Calculated properties

amorphous Si3N4 with 4.3 NH2 and 4.3 NH per nm², reaction NH2* + H2S → SH* + NH3 (surface group's replacement), slab area 1.16 nm² per cell / r2SCAN+rVV10 (remark: one patch of a glass that a learned potential made) / net charge on the reacting N atom from Hirshfeld population analysis of the transition state -0.14 e / net charge on the reacting S atom from Hirshfeld population analysis of the transition state -0.29 e / net charge on the reacting H atom from Hirshfeld population analysis of the transition state 0.12 e
α-cristobalite SiO2(101) slab with 4.9 single Si–OH groups per square nanometer of surface, reaction O-SiCl3* + H2O + pyridine → O-SiCl2(OH)* + pyridine·HCl (co-reactant's ligand exchange; following O-H* + SiCl4 → O-SiCl3* + HCl; the grafted Si is bonded to one O of the surface), slab area 1.63 nm² per cell / r2SCAN+rVV10 (remark: the saddle covers only a later part of the step) / net charge on the reacting N atom from Hirshfeld population analysis of the transition state 0.00 e